First-principles data

r²SCAN run on AgCu2AsTe4 (space group I-42m) finished: density = 6.08 g/cm³, energy above competing phases = 15 meV/atom, cohesive energy = 2.88 eV/atom, states at Fermi level = 0.17 per eV per atom
r²SCAN run on Y10Sn3Te3 (space group P-62m) finished: shear modulus = 39 GPa, Young's modulus = 97 GPa
PBEsol run on Sc5Bi4Te (space group I4/m, #87) finished: mean surface energy of the equilibrium shape = 0.514 J/m², flatness of the equilibrium shape = 1, elongation of the equilibrium shape = 1, sphericity of the equilibrium shape = 0.81, formation energy of a 5 nm particle = -0.715 eV per atom
r²SCAN+rVV10 run on CdSbP (space group C2, #5) finished: formation energy = -0.1 eV/atom
r²SCAN+U run on Ba16NiSc7Mo8O48 (space group Fmmm, #69) finished: volume = 14 Å³/atom
phonons alone in r²SCAN, at 300 K run on MgCu2-type lanthanum dialuminide finished: mean free path of electrons at 300 K in r2SCAN = 3.9 nm
r²SCAN+rVV10 run on anti-Th3P4-type La4Sb3, (110)-oriented surface finished: surface energy = 1.1 J/m2
r²SCAN, under hydrostatic pressure run on chalcopyrite silver indium ditelluride finished: bulk modulus under hydrostatic pressure = 42 GPa
PBEsol, at the ground state's structure run on GdICl2 (space group P2_1/m, #11) finished: estimated depth of Ce³⁺'s 5d level below the conduction band = 0.64 eV
r²SCAN run on La6Fe9Al4As (space group I4/mcm), (001) surface finished: adsorption energy of whole N2 in r2SCAN = -3.91 eV
r²SCAN+rVV10 run on Y3Te2S (space group C2/m, #12) finished: net magnetic moment = 0.0 μB/atom
r²SCAN run on LaCuCdP2 (space group P3m1, #156) finished: volume = 21 Å³/atom
r²SCAN run on Bi12GeO20 (space group I23) finished: energy of a vacancy of O in a face = 2.98 eV
derived from HSE06, and from the study of doping limits (r²SCAN, against HSE06's band edges) run on In3GaO6 (space group R-3) finished: span between the two doping limits = 3.66 eV
the study of a defect (r²SCAN+rVV10, against HSE06's band edges) run on Ag2HgGeTe3S (space group Cm, #8), H interstitial (H(i)) finished: defect's formation energy in mid-gap, under the growth that favours it = 1.11 eV
r²SCAN+rVV10 run on hexagonal Bi2Ge2Te5 (space group P-3m1) finished: lowest optical vibration at Γ = -53 cm⁻¹, highest vibration at Γ, with the longitudinal shift = 159 cm⁻¹
GW (G₀W₀@HSE06) run on cubic stannous telluride, start: HSE06 finished: calculated band gap = 0.2 eV; vs expt.: band gap = 0.18 eV
r²SCAN, without spin-orbit coupling, at 300 K run on BaGe4O9 (barium tetragermanate) (space group P321, #150) finished: density-of-states mass of the electrons = 0.39 mₑ, density-of-states mass of the holes = 11.76 mₑ
r²SCAN run on Y3InO (space group Pm-3m, #221) finished: volume = 22 Å³/atom
r²SCAN run on Ca6Pd5 (space group C2/m, #12), (10-1)-oriented surface, slab: large finished: adsorption energy of CO by r2SCAN = -1.43 eV
r²SCAN run on Hg3TeS2 (space group C2, #5) finished: formation energy = -0.2 eV/atom
r²SCAN run on Sc3Tl (space group P6_3/mmc, #194) finished: density = 6.10 g/cm³, energy above competing phases = -5 meV/atom, cohesive energy = 3.83 eV/atom, states at Fermi level = 0.87 per eV per atom
r²SCAN run on Ge2Te3 (space group P-3, #147) finished: density = 4.36 g/cm³, energy above competing phases = -6 meV/atom, cohesive energy = 2.98 eV/atom
r²SCAN0 run on BaCaHf7O16 (space group R3, #146) finished: net magnetic moment = 0.0 μB/atom
r²SCAN run on PdAg40Au15 (space group P1, #1) finished: bulk modulus = 116 GPa
r²SCAN run on LaGdAl4 (space group F-43m, #216) finished: bulk modulus = 75 GPa
r²SCAN run on ordered FeGa0.5Al0.5 (space group Pmmm, #47), (011)-oriented surface (remark: on the first side of (011), O next to Al, H to Al and Fe) finished: barrier to splitting adsorbed H2O in r2SCAN = 0.57 eV, barrier to splitting gaseous H2O in r2SCAN = 0.18 eV, transition-state energy for splitting H2O in r2SCAN = 0.183 eV
r²SCAN+D4 run on La3C2 (space group R-3m, #166) finished: density = 5.69 g/cm³, states at Fermi level = 0.419 per eV per atom
r²SCAN run on Sr4Ta2O9 (space group P-3c1, #165), (0001)-oriented surface finished: surface energy = 0.6 J/m2
PBEsol run on DyPt2In (space group P6_3/mmc, #194), (10-11)-oriented surface finished: work function = 3.4 eV
r²SCAN run on Li3AlSiO5 (space group Pna2_1, #33) finished: net magnetic moment = 0.0 μB/atom
r²SCAN run on HfZr2N (space group Cmc21), element: Zr finished: mean screening shift of Zr 3d5/2 = 0.15 eV